{"compound": "Cl-terminated Si(100)-(2×1) (one Cl per dimer atom)", "system": "one impact of a neutral 25 eV Ar atom, incident along the normal, aimed at a point 0.1 Å from the highest Si atom, on a line that passes 0.75 Å from Cl 1.9 Å above the top and 0.10 Å from Si at the top, slab at 0 K", "method": "r2SCAN molecular dynamics", "remark": "one trajectory, not a mean", "greatest depth of the Ar (below the host's highest atom, negative above it) [Å]": -1.89, "closest approach of the projectile to any Cl atom [Å]": 1.69, "closest approach of the projectile to any Si atom [Å]": 2.54, "greatest recoil energy of any of the slab's Si atoms [eV]": 1.90, "greatest recoil energy of any of the slab's Cl atoms [eV]": 14.95}